{"formula": "Si: the Si(001) surface with 1 Al and 3 H added, structure d2c855", "xc": "PBEsol", "energy from the start [eV]": -1.34}
{"formula": "HfO2: polar orthorhombic HfO2 with 1 N, 1 Zr and 3 H added, and 1 Hf and 1 O removed, in charge state +2, structure 4a4cb0", "xc": "PBEsol", "energy from the start [eV]": -0.12}